Task: estimate the HSE06 on r2SCAN geometries result for silver diffusing interstitially in Ta5N6 (space group P63/mcm, #193) (remark: not checked against measurements; a lower path may be missing; may be a little too low, as the path may rely on the cell's periodic images; a hybrid on so coarse a k-mesh is unreliable in a metal).
Answer: migration barrier (within the (001) plane) 3.82 eV